First-principles data

optB88-vdW//rev-vdW-DF2 predicts that the reaction cyclo[C(CH(CH2)2)CHCC(CH3)(O)CHCH]* → cyclo[C(CH(CH2)2)CCHC(CH3)(O)CCH]* + H* on Ru(10-15) (remark: the same calculation in rev-vdW-DF2 missed its lab check) has an activation barrier relative to the adsorbed reactant of 0.85 eV.